First-principles data

Calculations on Al–ligand bond cleavage on Al-terminated γ-TiAl(110) (Al(N(CH3)2)2Cl* → Al(N(CH3)2)Cl* + N(CH3)2*) with harmonic transition-state theory on rev-vdW-DF2 (remark: this method missed its lab check on barriers) yield a log10 of the forward rate coefficient in s⁻¹ at 200 °C of 4.8, a log10 of the forward rate coefficient in s⁻¹ at 300 °C of 6.3, a log10 of the forward rate coefficient in s⁻¹ at 400 °C of 7.4, a base-10 logarithm of the per-site reverse rate constant in s⁻¹ at 300 °C and unit coverages of 6.4 and a log10 γ at 300 °C, γ = reaction probability per gas-surface collision of 0.0.
With harmonic transition-state theory on r2SCAN+rVV10//rev-vdW-DF2, we obtain for the elementary step N2H4* + Cl* → NH2NH* + HCl* on Rh(111) (remark: the same calculation in rev-vdW-DF2 missed its lab check on barriers; the slab's lower magnetic state isn't used) a log10(kf/s⁻¹) at 200 °C, per site at unit coverages of -2.8, a log10(kf/s⁻¹) at 300 °C, per site at unit coverages of -0.1, a log10(kf/s⁻¹) at 400 °C, per site at unit coverages of 1.9 and a base-10 logarithm of the per-site reverse rate constant in s⁻¹ at 300 °C and unit coverages of 8.4.